Calculated properties

crystal	symmetry	case	theory	remark	result
thermal ALD growth of Mo on the Mo(110) surface by alternating pulses of CpMo(η3-allyl)(CO)2 and O2	-	doses: 10 Pa for 2 s then 100 Pa for 10 s, with 5 s purges	a mean-field microkinetic model on rev-vdW-DF2 (worse than guessing on published processes)	this model missed its lab check; the precursor already loosens a ligand as it lands; the model has no sink for the precursor's carbon, so any that stays limits growth; saturation is unsure, as dense layers rebuild the surface; self-limited growth, with solid MoO2 favoured	net growth per cycle (GPC) of Mo at 200 °C 1.5 atoms/nm²; net growth per cycle (GPC) of Mo at 300 °C 1.4 atoms/nm²
amorphous InGaZnO4 (cooled at 270 K/ps)	-	O atom (bonded to 1 In, 1 Ga and 1 Zn; 3.27 Å from the defect) at an O vacancy (charge 0; the missing O was bonded to 2 In and 1 Ga; nearest metals Ga at 1.7 Å, In at 2.0 Å, In at 2.5 Å, Zn at 2.9 Å and In at 3.0 Å)	HSE06 on r2SCAN geometries	such values missed their lab check; a learned potential made the glass	¹⁷O quadrupolar coupling constant C_Q 6.71 MHz
CH2CHCCH adsorbed at the (011) face of PtSi with Si termination (axis convention b < a < c)	-	-	optB88-vdW//rev-vdW-DF2	the same calculation in rev-vdW-DF2 missed its lab check	adsorption energy E_ads (negative = bound) -2.84 eV; formation energy ΔEf with respect to gaseous CH4 and H2 3.96 eV
(10-10)-oriented 180° domain wall in ZnS with the wurtzite structure	-	the zigzag inversion boundary IDB*, at -2% biaxial strain across the polar axis	LDA on r2SCAN+rVV10 geometries	not checked against measurements	DW energy 207.5 mJ/m²; domain-wall migration barrier per unit area 326.9 mJ/m²
3C-SiC	F-43m	yttrium-for-silicon substitution (Y(Si)), charge -1, no free-carrier scattering, 1e20 defects/cm³, 300 K, relaxation-time approximation	HSE06 (partly with r2SCAN force constants) + T-matrix and Boltzmann transport	the same calculation in r2SCAN missed its lab check on dopants that give free carriers; the defect's scattering is probably a little low; may not be converged in the phonon mesh; from a small supercell, whose images affect the defect strongly	ν at 50% cumulative κL 2.4 THz; phonon mean free path (MFP) at which cumulative κ reaches 50% of the total 920 nm
an isolated pair of neutral Kr and Tc atoms	-	lowest electronic state found, relative to the separate atoms	scalar-relativistic ωB97M-V	not checked against measurements	interaction potential at an internuclear distance of 1.3 Å 54.51 eV; interaction potential at an internuclear distance of 1.4 Å 36.34 eV; interaction potential at an internuclear distance of 1.5 Å 24.39 eV; interaction potential at an internuclear distance of 1.6 Å 16.44 eV; interaction potential at an internuclear distance of 1.8 Å 7.510 eV; interaction potential at an internuclear distance of 2 Å 3.480 eV
zinc-blende AlP	F-43m	carbon-for-aluminum substitution (C(Al)), charge +1, no free-carrier scattering, 1e20 defects/cm³	r2SCAN + T-matrix and Boltzmann transport	this method missed its lab check on dopants that give free carriers; the defect's scattering is probably a little low	avg. phonon-defect scattering rate (ΔIFC only, f = 1 THz) 0.040 ns⁻¹; avg. phonon-defect scattering rate (ΔIFC only, f = 1.5 THz) 0.25 ns⁻¹; avg. phonon-defect scattering rate (ΔIFC only, f = 2 THz) 1.1 ns⁻¹; avg. phonon-defect scattering rate (ΔIFC only, f = 3 THz) 13 ns⁻¹; avg. phonon-defect scattering rate (ΔIFC only, f = 4 THz) 62 ns⁻¹; avg. phonon-defect scattering rate (ΔIFC only, f = 6 THz) 110 ns⁻¹
B2H6 adsorbed on hydroxylated monoclinic HfO2(-111), with 2.3 terminal OH and 2.3 bridging OH per nm²	-	coverage 0.76 per nm², intact	r2SCAN+rVV10	at best metastable, as a reacted form is lower in r2SCAN+rVV10	q_ads (Bader, net) 0.01 e; adsorption-induced vacuum level shift -0.09 eV
gaseous N(CH3)3	-	10 Pa in 100 Pa of N2	unimolecular rate theory on PBE0-D3(BJ)	the same calculation in ωB97M-V missed its lab check on main-group rates	log10(k_max / s⁻¹) for total one-step unimolecular decomposition at 100 °C, with k_max an upper bound -24.4; log10(k_max / s⁻¹) for total one-step unimolecular decomposition at 200 °C, with k_max an upper bound -15.1; log10(k_max / s⁻¹) for total one-step unimolecular decomposition at 300 °C, with k_max an upper bound -9.0; log10(k_max / s⁻¹) for total one-step unimolecular decomposition at 400 °C, with k_max an upper bound -4.9; T at which k_uni,max = 0.01 s⁻¹ (upper bound, all one-step unimolecular decomposition channels) 495 °C
gaseous SeH(OEt)	-	name: ethoxohydridoselenium	r2SCAN-D4//ωB97X-D3(BJ)	not checked against measurements; the ion is at best metastable	adiabatic ionisation potential (AIP) 8.34 eV
interstitial C near the interfaces of SiO2 on 4H-SiC(0001) and (000-1)	-	0.9 Å into the amorphous SiO2 from interface 2, the C face, (000-1), of 4H-SiC against SiO2, bonded to 2 O + 1 Si at charge +1, bonded to 2 O + 2 Si at charge -2	HISS	one site in one model; includes a wider rearrangement of the stack; the defect moves or rebonds away from this site; its depth differs with its charge; the same calculation in HSE06 missed its lab check	spacing of the (q/q−1) and (q+1/q) charge transition levels, U_eff = ε(q/q−1) − ε(q+1/q), at q = 0 3.84 eV
[Au(C3H4N2)(OH)(H2O)2]²⁺(aq)	-	square planar, singlet, ligand bound by 1 ring N, protonated at ring N; ligand, in any protonation state: imidazole	ωB97M-V/SMD//B3LYP-D4 with no outer waters	-	HOMO energy -9.936 eV; LUMO eigenvalue (state may have diffuse character) -1.633 eV; solvation energy ΔE_solv in implicit solvent -893.4 kJ mol⁻¹; μ (center-of-mass origin) 5.89 D
gas-phase reaction AlEtCl2 → AlEtCl + Cl	-	-	PBE0-D3(BJ)	not checked against measurements	bond dissociation enthalpy, ΔH_298 482.8 kJ mol⁻¹; entropy change of the reaction at 298 K and 1 bar 143 J/(mol K)
AlF(ads) on Ru(0001)	-	-	detailed balance with unit sticking on optB88-vdW//rev-vdW-DF2	the same calculation in rev-vdW-DF2 missed its lab check on binding energies	log10 of the desorption rate constant in s⁻¹ at 200 °C -13.9; log10 of the desorption rate constant in s⁻¹ at 300 °C -8.8; log10 of the desorption rate constant in s⁻¹ at 400 °C -5.3
SiOCH, modeled as methylated amorphous SiO2 with 2.8 Si-CH3 and 1.4 OH per nm²	-	reaction O-H* + Si(OH)(OtBu)3 → O-Si(OtBu)3* + H2O (Si(OH)(OtBu)3 = tris(tert-butoxy)(hydroxy)silane), 1.45 nm² cell, gas at 10 Pa	transition-state theory on r2SCAN+rVV10	this method missed its lab check on sticking probabilities; one patch of a glass that a learned potential made; the slab may have a lower form; with estimated vibrations	log10 of the net rate per site in s⁻¹ at 150 °C, for this reaction in the absence of competing ones -11.5; log10 of the net rate per site in s⁻¹ at 250 °C, for this reaction in the absence of competing ones -10.1; log10 of the net rate per site in s⁻¹ at 350 °C, for this reaction in the absence of competing ones -9.2; log10 of the net rate per site in s⁻¹ at 450 °C, for this reaction in the absence of competing ones -8.5
HCl attack on the germanium model cluster Ge(GeH3)(OH)2-GeH3 with Ge–Ge bond rupture in aqueous solution	-	3 further explicit waters, etchant at 1 mol/L, its parts already together, direct path with no adduct	r2SCAN-D4/SMD//B3LYP-D4	this method missed its lab check	G_rel of the reactant complex (RC) at 25 °C, with the infinitely separated reactants set to zero 4.7 kJ mol⁻¹; Gibbs free energy of the first transition state (Ge-Cl bond formation and Ge-Ge bond cleavage) relative to the separated reactants at 25 °C 123.7 kJ mol⁻¹; free energy at 25 °C of the bond-cleaved intermediate with a new group on the centre, relative to the isolated reactants 115.0 kJ mol⁻¹; Gibbs free energy change from the separated reactants to the product complex at 25 °C -4.0 kJ mol⁻¹
association complex formed by CuCl and Zn(C2H5)2 in the gas phase before they exchange ligands to yield Cu(C2H5) and Zn(C2H5)Cl	-	singlet	ωB97M-V//ωB97X-D3(BJ)	not checked against measurements	ΔH_298 with respect to the isolated reactants -126.0 kJ mol⁻¹
bare Cu(111)	-	reaction MoO2Cl* → MoO2* + Cl* (further dissociation; following MoO2Cl2 → MoO2Cl* + Cl*; the grafted Mo is bonded to three Cu of the surface), 0.88 nm² cell	r2SCAN+rVV10	-	E_ZPE(TS) − E_ZPE(initial state) -0.03 eV; difference in zero-point energy between products and reactants (products minus reactants) -0.02 eV
step in which adsorbed NH3 and adsorbed O react to give adsorbed NH2 and adsorbed OH on Al/Rh-terminated RhAl(110)	-	-	RPBE//rev-vdW-DF2	not checked against measurements	reaction energy relative to isolated adsorbed species, without coadsorbate interactions 0.38 eV
TiN	Fm-3m	vacancy-mediated migration of manganese, on N's site, paired with a vacancy of N	DFT-r2SCAN	not checked against measurements	solute–vacancy binding energy (positive = attractive) 0.25 eV
substoichiometric polar Pca2_1 Hf0.5Zr0.5O2 with uncompensated oxygen vacancies occupying 1.56% of the O sublattice	-	(001) film at -2% biaxial strain, one quasi-random Hf16Zr16O63 cell	r2SCAN+rVV10	-	⟨Z*⟩ of Hf 5.29 e; ⟨Z*⟩ of Zr 5.22 e; ⟨Z*⟩ of O -2.67 e
3C-GaP	-	zinc-for-gallium substitution (Zn(Ga)), in its lowest form at each charge	DFT-r2SCAN	not checked against measurements	Ω_rel for q = -1 with EF at the valence-band maximum -1.3 Å^3; relaxation volume in charge state -1 with the Fermi level at the conduction band minimum 1.8 Å^3; gradient of formation energy against tensile biaxial strain, (001) plane, charge -1, p-type limit (EF at VBM) 8 meV/%; first derivative of the defect formation energy with respect to tensile strain, [110] uniaxial stress, q = -1, Fermi level pinned at the top of the valence band 4 meV/%
wurtzite AlN with Y on 33.3% of the cation sites	-	(0001) film at +2% biaxial strain, one quasi-random Al32Y16N48 cell	r2SCAN+rVV10	this method missed its lab check	electromechanical coupling coefficient k_t² 17.2 %
α-PbO2-type polymorph of TiO2 with 4 substitutional F (O site) and 1 Ti vacancy per 16 TiO2 units	-	lowest arrangement found, stress-free	DFT (LDA)	the same calculation in r2SCAN+rVV10 missed its lab check; these methods wrongly put other TiO2 phases below rutile; the α-PbO2-type cell's phonons weren't tested	total-energy difference (this phase minus rutile) -24.6 meV per formula unit
Ir–Au pair (neutral atoms, isolated)	-	lowest electronic state found, relative to the separate atoms	scalar-relativistic LDA	not checked against measurements; lacks spin-orbit coupling, which matters here	interaction potential at an internuclear distance of 1.2 Å 126.9 eV; interaction potential at an internuclear distance of 1.3 Å 79.67 eV; interaction potential at an internuclear distance of 1.4 Å 49.29 eV; interaction potential at an internuclear distance of 1.5 Å 29.79 eV; interaction potential at an internuclear distance of 1.6 Å 17.31 eV; interaction potential at an internuclear distance of 1.8 Å 4.262 eV
clean (100) surface of tungsten	-	one impact of a neutral 8 eV He atom, incident along the normal, on a line that passes 1.18 Å from W at the top and 1.37 Å from W 1.5 Å below the top, slab at 0 K, depths below the host's highest atom, negative above it	r2SCAN molecular dynamics	one trajectory, not a mean	increase in potential energy at t = 23.8 fs 5.51 eV; increase in potential energy at t = 25.9 fs 6.56 eV; increase in potential energy at t = 37.1 fs 3.65 eV; increase in potential energy at t = 45.8 fs 1.18 eV; increase in potential energy at t = 53.2 fs 0.52 eV; increase in potential energy at t = 60.3 fs 0.55 eV
product complex for the gas-phase ligand-exchange reaction WCl6 + Al(C2H5)3 → W(C2H5)Cl5 + Al(C2H5)2Cl	-	singlet	ωB97X-D3(BJ)	-	r_Al–Cl (bond formed during the reaction) 2.16 Å; Al–Cl Mayer BO (bond made in the reaction) 0.99
gas-phase reaction Ru(chd)(CO)3 → Ru(chd)(CO)2 + CO	-	chd: 1,3-cyclohexadiene	a collision-limit estimate on PBE0-D3(BJ)	not checked against measurements	log10 of the upper limit to the high-pressure-limit rate constant (s⁻¹) at 200 °C -1.1; log10 of the upper limit to the high-pressure-limit rate constant (s⁻¹) at 300 °C 2.3; log10 of the upper limit to the high-pressure-limit rate constant (s⁻¹) at 400 °C 4.7
an O vacancy in amorphous In-Ga-Zn oxide (In:Ga:Zn = 1:2:1)	-	Fermi level at the conduction band minimum, against ½O2	DFT-HSE06	a learned potential made the glass; not checked against measurements	inter-sample standard deviation of the lowest formation energy plus the long-range migration barrier, charge state +2 0.33 eV
reaction 2 Ni(CH2CHCH2)Cp(g) + 1/2 Si2Cl6(g) + 11/10 H2(g) → Ni2Si(s) + 16/5 CpH(g) + 3 HCl(g)	-	-	CCSD(T) with measured sublimation enthalpies and rev-vdW-DF2's formation energy of the solid	-	ΔH_298K for the reaction 0.72 eV
O-covered NiAl(110) at a coverage of 17.3 O atoms/nm², starting from the clean surface	-	0.92 nm² cell	r2SCAN+rVV10	a rebuilt layer, which a real surface needn't reach; r2SCAN+rVV10's magnetism here may be an artefact	broken back-bond count per simulation cell 76
La7Ni3	P63mc	r2SCAN structure	r2SCAN + Boltzmann transport with a constant mean free path	not checked against measurements	Δρ⊥/ρ0 (orbital, averaged over three axes, Bλ = 100 T·nm) 6.0 %; Δρ⊥/ρ0 (orbital, averaged over three axes, Bλ = 1000 T·nm) 120 %; orbital Δρ/ρ (B ∥ I, three-axis average, Bℓ = 100 T nm) 3.0 %; orbital Δρ/ρ (B ∥ I, three-axis average, Bℓ = 1000 T nm) 38 %